DFT results

At the DD-PBE0 on HSE06 geometries level, interstitial N in C [Fd-3m] (charge 0, spin 1/2, about C2v symmetry, nucleus: C with 4 C at 1.56 to 1.60 Å, 2.54 Å from the atom with the most spin, mean of 2 alike) shows an isotropic ¹³C hyperfine coupling constant of 9.39 MHz, a ¹³C anisotropic hyperfine parameter b (A∥ = a + 2b) of 0.99 MHz and an atomic spin population (Voronoi partitioning) of 0.008 electrons. According to HSE06, B on Si's site next to interstitial C in 4H-SiC [P63mc] (4H polytype, charge 0, spin 1/2, on the hexagonal site of Si, about Cs symmetry, nucleus: C with 1 B at 1.58 Å and 3 Si at 1.86 to 1.95 Å, 2.49 Å from the atom with the most spin, mean of 2 alike) has an isotropic ¹³C hyperfine coupling constant of 47.4 MHz, a ¹³C anisotropic hyperfine parameter b (A∥ = a + 2b) of 3.33 MHz, an atomic spin population (Voronoi partitioning) of 0.035 electrons, a s-projected spin magnetization within the atom's PAW sphere of 0.007 electrons and a N_p↑ − N_p↓ in the atom's PAW sphere of 0.017 electrons.